Computed values

We ran HSE06 on interstitial Ar in MgZn3Se4 (P-43m) (an ordered alloy) and found that its r_min(Ar–Mg), charge state q = 0 is 2.47 Å.